Crystal  Space group  Case  Method  Remark  Result
one H substituting for O in amorphous In-Ga-Zn oxide (In:Ga:Zn = 1:1:4)  -  site average  DD-PBE0 + transition-state theory with r2SCAN prefactors  a learned potential made the glass; not checked against measurements  log10 hopping rate [s⁻¹], metal-bound H to OH, lowest-E_a hop, charge state +1, 250 °C 0.8
rhombohedral perovskite lanthanum aluminium oxide  -  point defect V_Al, overall spin moment 0 μB when the defect charge is -1, 1 μB when it is -2  HSE06  one charge is never the lowest (negative U); one vibration describes it poorly; such values missed their lab check  1D effective phonon energy ħΩ, charge -1, -1/-2 CCD 85 meV; 1D effective phonon energy ħΩ, charge -2, -1/-2 CCD 39 meV
TiO2(001) (anatase, hydroxylated, terminal OH at 4.7 nm⁻²)  -  surface Ti atom (bonded to 5 O, and to N of the adsorbate; 1.6 Å below the adsorbate-free surface's top heavy atom; one of 2 alike) beside intact adsorbed N2H4, areal coverage of 0.78 per square nanometer  HSE06 ΔSCF on r2SCAN+rVV10 geometries  the real surface's full reconstruction is left out; its calibration, in a metal, may not carry over; less sure for a transition metal in a compound  Ti 2p3/2 core-level binding energy (CLBE, from the surface's pre-adsorption vacuum level, aligned to one measured peak) 463.67 eV
amorphous multicomponent oxide with In, Ga and Zn cations in a mole ratio of 1:3:2  -  O atom (bonded to 1 In, 1 Ga and 1 Zn; 3.61 Å from the defect) at an O vacancy (charge +2; the missing O was bonded to 3 Ga and 1 Zn; nearest metals Ga at 2.1 Å, Ga at 2.3 Å, Ga at 2.3 Å, Zn at 2.4 Å and Ga at 3.0 Å)  r²SCAN  such values missed their lab check; a learned potential made the glass  ¹⁷O quadrupolar coupling constant C_Q 2.62 MHz; quadrupolar asymmetry parameter η_Q 0.63
4H-carborundum  P63mc  V_C-P_Si, 4H polytype, charge +2, C3v symmetry, local vibrational mode: the only one, mostly of atoms other than the defect's P, in a phonon gap  PBEsol at r2SCAN's lattice  its lab check passed, but had no case like this  ω_harm 707 cm^-1
alpha-Al2O3  R-3c  Ir on Al's site, charge -2, spin 1, about C3 symmetry, nucleus: Al with 6 O at 1.81 to 2.08 Å, 2.76 Å from the atom with the most spin, mean of 3 alike  r2SCAN on HSE06 geometries  this charge is never the stable one; the isotropic part lacks core polarization  isotropic hyperfine parameter a for ²⁷Al -2.70 MHz; ²⁷Al dipolar hyperfine coupling b (A_∥ = a_iso + 2b) 0.81 MHz
amorphous SiO2 with 4.1 OH per nm²  -  band of the Si-O stretch of O bonded to Ru and Si (mixed with the Si-O stretch of OH bonded to Si; the lower in wavenumber of 2 such; one mode per cell) at the reacting site after the step O-H* + O-Ru(C5H5)* → (O)2Ru* + CpH (earlier: RuCp2 binds at O-H and loses Cp as CpH), 1.5 nm² cell  PBEsol  such values missed their lab check in r2SCAN+rVV10; one small patch, and a learned potential made the glass; the product may have lower forms  harmonic vibrational wavenumber ν̃ 877 cm^-1
silicon carbodiimide nitride (Si2CN4)  Aea2  point defect Ta_C  r2SCAN with HSE06 band edges  the carriers may be the host's own; a charge may not be stable; this method missed its lab check  minimum stable charge state -3 e
amorphous In-Ga-Zn oxide (In:Ga:Zn = 3:2:1)  -  In atom (neighbours O at 2.05, 2.07, 2.14, 2.16 and 2.28 Å; nearest metal Ga at 2.85 Å; 2.43 Å from the defect) at an O vacancy (charge +2; the missing O was bonded to 4 In; nearest metals In at 2.4 Å, In at 2.4 Å, In at 2.6 Å, In at 2.7 Å and Ga at 3.3 Å)  HSE06 on r2SCAN geometries  such values missed their lab check, which had only other elements; a learned potential made the glass; includes a lasting rearrangement of the glass  ¹¹⁵In quadrupolar coupling constant C_Q 274 MHz; quadrupolar asymmetry parameter η_Q 0.74
reaction Ru(Me-amd)2(CO)2* → Ru(Me-amd)(CO)2* + Me-amd* on Al-terminated RuAl(100) precovered with 2.5 CH3 per nm²  -  1.61 nm² cell, Me-amd: N,N'-dimethylacetamidinate  rev-vdW-DF2  this method missed its lab check on clean surfaces' barriers; the barrier may be far too high, as the path may not begin at the reactant's lowest pose; the clean surface was searched harder than the layer; DFT didn't follow the whole path; the clean surface's value is doubtful; it binds differently on the clean surface  ΔE_a,app (covered − clean), with gas-phase reference states -0.71 eV
Si-O bond-breaking step in wet etching of Sn silicate by aqueous H3PO4 (cluster model Si(OH)3-OSn(OH)3)  -  microsolvated by 3 extra waters, 1 mol/L etchant, associative route  ωB97M-V/SMD//B3LYP-D4  this method missed its lab check; includes the metal's uptake of water; the metal may hold too few waters; forms with a further bridge, which can be much lower, were left out  ΔG of adduct intermediate IM4 with respect to the separate reactants at 25 °C 2.1 kJ/mol
H2O on Ru(10-15) precovered with C10H14 (p-cymene) at 0.6 per nm²  -  1.69 nm² cell, cymene: p-cymene  optB88-vdW//rev-vdW-DF2  the same calculation in rev-vdW-DF2 missed its lab check on clean surfaces; the search may have missed a lower arrangement of the layer  surface binding energy of the adsorbate, E_b (negative if bound) -0.83 eV
water-solvated [Ni(HO2)(H2O2)(O2)(H2O)3] complex  -  octahedral, quartet, ligand bound by 2 O and 1 OH, protonated at O ×2 and coordinated O; ligand, in any protonation state: peroxide  B3LYP-D4/C-PCM with no outer waters  a ligand is largely a radical, so the oxidation state is only formal  r(O–H) for the most positive H 0.976 angstrom; vibrational zero-point energy 329.5 kJ/mol; coordination number of the Ni center 6
gallium mononitride (GaN)  -  P_N-Mn_Ga, charge 0, spin 2, about C3v symmetry, nucleus: Ga with 4 N at 1.94 to 2.01 Å, 4.65 Å from the atom with the most spin  PBEsol on HSE06 geometries  -  ⁶⁹Ga quadrupole coupling constant 12.0 MHz; spin density integrated over the atom's Voronoi cell 0.001 electrons
molybdenum monophosphide (MoP)  P-6m2  point defect Os_i  PBEsol on r2SCAN geometries  not checked against measurements  Os defect formation energy (reference: elemental bulk Os) 6.81 eV
amorphous multicomponent oxide with In, Ga and Zn cations in a mole ratio of 2:3:1  -  O atom (bonded to 1 In and 2 Ga; 2.70 Å from the defect) at an O vacancy with one H 2.0 Å away (charge -1; as H on metal; the missing O was bonded to 1 In and 2 Ga; the metals nearest to the vacant site are In at 1.5 Å, Ga at 2.0 Å, Ga at 2.6 Å, Zn at 3.3 Å and Ga at 3.4 Å)  r²SCAN  not checked against measurements; a learned potential made the glass; it may ionize in a larger cell; metals trap two of the electrons, and in HSE06 such forms are almost never as stable as charge +1; without the cell's charged background, about 0.2 eV higher per unit of positive charge; with the core hole its sign may differ  initial-state O 1s core-level shift (CLS) from the mean O binding energy in the defect-free film -0.16 eV; initial-state oxygen 1s core-electron binding energy minus that of the same atom without the defect 0.01 eV
hydrogen-terminated germanium (111) with one Ge-H bond per top-layer atom  -  etch step (*Ge)3Ge(OH) + H2O(g) + H2O(g) → (*Ge)2Ge(OH)2 + *GeH + H2O(g) (H2O breaking the Ge-Ge back bond, with a second H2O as the proton's relay), supercell cross-section 1.25 nm²  transition-state theory on HSE06-D3(BJ)//r2SCAN+rVV10  r2SCAN+rVV10 missed its lab check on barriers  decadic logarithm of the barrier-crossing rate constant in s⁻¹ from the adsorbed state at 25 °C -34.4; decadic logarithm of the barrier-crossing rate constant in s⁻¹ from the adsorbed state at 250 °C -14.9; decadic logarithm of the barrier-crossing rate constant in s⁻¹ from the adsorbed state at 600 °C -4.5
CH3F on the Al/Cu-terminated η2-CuAl(001) surface, with a the longest and b the shortest cell axis  -  -  optB88-vdW//rev-vdW-DF2  the same calculation in rev-vdW-DF2 missed its lab check on binding energies  adsorption free energy in the harmonic approximation at 200 °C and 10 Pa 0.64 eV; adsorption free energy in the harmonic approximation at 300 °C and 10 Pa 0.85 eV; adsorption free energy in the harmonic approximation at 400 °C and 10 Pa 1.06 eV
ordered Hf0.5Zr0.5O2  Pc  La_Hf-F_O, polar orthorhombic phase, Hf and Zr in alternate (001) planes, charge +1, spin 1/2, on the O site with 1 Hf and 2 Zr at a mean 2.11 Å, about C1 symmetry, nucleus: O with 1 O at 2.07 Å, 1 Hf at 2.10 Å, 1 Zr at 2.11 Å and 1 La at 2.32 Å, with the most spin  DD-PBE0 on HSE06 geometries  a lower, rearranged state exists  ¹⁷O A_iso -56.2 MHz; anisotropic ¹⁷O hyperfine coupling constant b (A∥ = a + 2b) -83.7 MHz; C_Q(¹⁷O) -8.62 MHz; spin density integrated over the atom's Voronoi cell 0.509 electrons
Mg diffusion in bulk Ir  -  -  PBEsol  the same calculation in r2SCAN missed its lab check  migration barrier of the Mg_Ir–V_Ir complex 2.75 eV
CH2C adsorbed on the ZrAl3(110) surface, D0₂₃ structure, Al-terminated  -  -  r2SCAN+rVV10//rev-vdW-DF2  the same calculation in rev-vdW-DF2 missed its lab check  formation energy relative to CH4(g) and H2(g) 2.55 eV
antiparallel bilayer of CdI2-structured PbCl2 translating from AbC AcB to AbC BaC stacking  -  stacking order: bottom → top, anions: uppercase  r2SCAN+rVV10  not checked against measurements  electrostatic potential step change (top − bottom, in vacuum) 199.7 mV; switchable 2D sheet polarization (half the size of the change in dipole per area normal to the plane) 0.884 pC/m; binding energy per area between adjacent layers 10.67 meV/Å²; energy barrier to lateral sliding of the layers 28.38 meV per unit cell; energy barrier per unit area for interlayer sliding 1.771 meV/Å²; peak shear stress between the layers 374 MPa
Nb adatom on a free-standing 1T-PtSe2 monolayer with a nearest-neighbour Se divacancy across the layer, one vacancy in the top and one in the bottom face  -  adsorbed state, 46-atom supercell of the sheet  r2SCAN+rVV10  -  ε_HOMO relative to E_vac on the atom's side -5.29 eV; E_LUMO vs. vacuum level on the side with the atom -4.83 eV
SiO2 on strained Si0.75Ge0.25(110), lattice-matched in-plane to Si  -  Si dangling bond (backed by three Si, a centre of the Pb family) with N in place of the Si near the interface, Si0.75Ge0.25 side of interface 1, d = 1.0 Å  r²SCAN  one site in one model; one charge is only metastable; the same calculation in HSE06 missed its lab check  E(0/-2) − E_V, with E_V of Si0.75Ge0.25 1.28 eV
Al on In's site near the interface of amorphous Al2O3 on amorphous In3GaZn2O8  -  3.1 Å into the amorphous In3GaZn2O8 from interface 1, at a site bonded to 4 O  HISS  one site in one model; shallow levels aren't counted; includes a wider rearrangement of the stack  stable charge state q for any E_F in the a-In3GaZn2O8 gap 0.00 e
amorphous ternary oxide containing indium and gallium in a mole ratio of 1 to 5  -  Ga atom (bonded to 5 O at 1.84 to 2.08 Å), quenched, defect-free, sample ID 7  LAK on r2SCAN geometries  such values missed their lab check; a learned potential made the glass; the sign means little, as η is near 1  ⁷¹Ga NMR quadrupolar coupling parameter C_Q -21.7 MHz
N atom on the mixed Al/Co-terminated CoAl(110) surface bearing 6.6 Al(CH3)/nm²  -  cell cross-section 0.91 nm^2  rev-vdW-DF2  -  Bader net charge Q_ads -1.67 e; ΔΦ_ads -0.17 eV; wavenumber of the stiffest harmonic adsorbate mode 772 cm^-1
InP(100) (2×2) with P-dimer termination, one H on each dimer  -  etch step *PH + HCl(g) → Cl (on 2 In) + *PH-H (HCl splitting its H-Cl bond), 1.39 nm^2 surface supercell  transition-state theory on HSE06-D3(BJ)//r2SCAN+rVV10  not checked against measurements  base-10 logarithm of the forward rate per unoccupied site in s⁻¹, from the gas at 1 Torr, 25 °C -1.4; base-10 logarithm of the forward rate per unoccupied site in s⁻¹, from the gas at 1 Torr, 250 °C 0.5; base-10 logarithm of the forward rate per unoccupied site in s⁻¹, from the gas at 1 Torr, 600 °C 1.6; common logarithm of the elementary-step rate constant in s⁻¹ at 25 °C, referenced to the adsorbed state 0.9; common logarithm of the elementary-step rate constant in s⁻¹ at 250 °C, referenced to the adsorbed state 5.8; common logarithm of the elementary-step rate constant in s⁻¹ at 600 °C, referenced to the adsorbed state 8.4
P diffusion along the coincidence interface of Cu(111) with bcc Ta(110)  -  commensurate 14:10 supercell, rotated 10.2°, with Ta strained 3.1%/-2.7%  PBEsol  the same calculation in r2SCAN missed its lab check; an idealized interface  E(substitutional P) − E(most stable P state there) 0.00 eV; energy of the P–vacancy complex on Cu sites above the most stable P configuration there 0.26 eV; relative energy of the P interstitial or interstitialcy, referenced to the most stable P state there 0.04 eV
amorphous ternary oxide containing indium and zinc in a mole ratio of 1 to 5  -  O atom (bonded to 4 Zn; 3.64 Å from the defect) at an O vacancy holding two H (charge 0; as two H on metals; the missing O was bonded to 4 Zn; nearest metals Zn at 1.9 Å, Zn at 1.9 Å, Zn at 2.3 Å, Zn at 2.4 Å and Zn at 3.1 Å)  r²SCAN  such values missed their lab check; a learned potential made the glass  ¹⁷O quadrupolar coupling constant C_Q -2.69 MHz; quadrupolar asymmetry parameter η_Q 0.33
gaseous Sb(SiH3)2  -  name: bis(silyl)antimony  G0W0@ωB97X-D3(BJ)//ωB97X-D3(BJ)  not checked against measurements  ionisation energy of occupied level 7, counted from the highest, degenerate levels grouped 12.9 eV; ionisation energy of occupied level 8, counted from the highest, degenerate levels grouped 15.6 eV; ionisation energy of occupied level 9, counted from the highest, degenerate levels grouped 16.2 eV; ionisation energy of occupied level 10, counted from the highest, degenerate levels grouped 17.7 eV; ionisation energy of occupied level 11, counted from the highest, degenerate levels grouped 18.8 eV; ionisation energy of occupied level 12, counted from the highest, degenerate levels grouped 19.0 eV
reaction WOCl4(g) + 8/17 (CH3)3CNH2(g) → W(s) + 5/17 CH3CCH(g) + CO(g) + 4/17 N2(g) + 4 HCl(g)  -  -  rev-vdW-DF2  this method missed its lab check, putting depositions too far uphill  ΔE_el for the reaction 4.68 eV; thermodynamic driving force as ΔG of reaction at 200 °C, each gas at 1 bar 1.43 eV; thermodynamic driving force as ΔG of reaction at 300 °C, each gas at 1 bar 0.86 eV; thermodynamic driving force as ΔG of reaction at 400 °C, each gas at 1 bar 0.29 eV